First-principles data

| Formula | Symmetry | Case | Method | Result |
|---|---|---|---|---|
| Ti4VN4 | I4/m | (001)-oriented surface, 4.2 Å thin film | r2SCAN | surface energy 1.71 J/m² |
| InSnSb | P63mc | (11-20) surface, 6.4 Å film | PBEsol | mean distance to the nearest neighbour 2.927 Å; distance between the film's outermost nuclei 4.604 Å; shortest distance between two atoms 2.875 Å |